PET-OMat-S (machine-learned potential) run on S2 Se2 V5 (space group C2/m, monoclinic), neutral sulfur-on-selenium antisite, 27-atom cell, from the pure elements finished: E_form = -0.58 eV